Simulation summary

According to r2SCAN+rVV10, the francium cerium telluride FrCeTe2 (R-3m, #166) has an effective mass of electrons of 19.00 m₀.